Calculated properties

trigonal BFe<sub>6</sub>Si<sub>2</sub> (space group P31m), B<sub>Si</sub><sup>0</sup>, 27-atom host supercell by r²SCAN+rVV10 => density of states within about 0.4 eV of the Fermi level 0.438 states/eV per atom, spin polarisation near the Fermi level -53.45 %, net spin moment of the cell 40.59 μB, largest spin moment on one atom 2.587 μB